Calculated properties

| compound | symmetry | system | theory | remark | overall energy of reaction per atom etched [eV] |
|---|---|---|---|---|---|
| bulk solid phase of LaCl3 | P63/m | etch reaction LaCl3(s) + 3 Hacnac(g) → La(acnac)3(g) + 3 HCl(g) (acnac = 4-iminopent-2-en-2-olate) | RPBE//r2SCAN+rVV10 | only r2SCAN+rVV10 has a lab check's verdict | 2.37 |
| bulk MgF2 | P42/mnm | etch reaction MgF2(s) + 2 NH3(g) → Mg(NH2)2(g) + 2 HF(g) | HSE06-D3(BJ)//r2SCAN+rVV10 | only r2SCAN+rVV10 has a lab check's verdict | 6.79 |